## bare Mo(110), reaction C2H5S* → C2H5* + S* at a full inhibitor layer of ethanethiol (bound by EtSH → C2H5S* + ½ H2; 5.9 per nm²), 1.54 nm² cell
transition-state theory on rev-vdW-DF2//r2SCAN+rVV10 results
remark: r2SCAN+rVV10 missed its lab check on layers' densities and losses; the loss may only thin the layer; the product can fall back, so it assumes a further step that takes 1 s; the products may lie far above their lowest places
log10 of the net turnover frequency in s⁻¹ at 150 °C, neglecting competing reactions: -2.1
log10 of the net turnover frequency in s⁻¹ at 250 °C, neglecting competing reactions: -1.7
log10 of the net turnover frequency in s⁻¹ at 350 °C, neglecting competing reactions: -1.4
log10 of the net turnover frequency in s⁻¹ at 450 °C, neglecting competing reactions: -1.2

## clean W(110), reaction Hf(NMe2)4 → C8H23HfN4* + H* (by C-H scission; Hf(NMe2)4 = tetrakis(dimethylamido)hafnium) at a full inhibitor layer of acetic acid (bound by AcOH → C2H3O2* + ½ H2; 7.4 per nm²), 1.48 nm² supercell, gas pressure 10 Pa
transition-state theory on rev-vdW-DF2//r2SCAN+rVV10 results
remark: not checked against measurements; assumes that the H is carried off; the inhibitors move aside, over an unknown barrier; with estimated vibrations
log10 of the net turnover frequency in s⁻¹ at 150 °C, neglecting competing reactions: -34.5
log10 of the net turnover frequency in s⁻¹ at 250 °C, neglecting competing reactions: -29.2
log10 of the net turnover frequency in s⁻¹ at 350 °C, neglecting competing reactions: -25.6